Calculated properties

- Zr2HS3Br3 (Cm): HSE06 computed least direct gap 2.05 eV
- orthorhombic CsPbCl3 (Pnma): r2SCAN+rVV10 net moment 0.0 μB per atom